Calculated properties

1. TeIBr [Pnma, orthorhombic]: optB86b-vdW calculated minimum direct energy gap 0.81 eV
2. Zr2Sc2OSe6 [P-1, triclinic]: r²SCAN+rVV10 net magnetization 0.00 μB/atom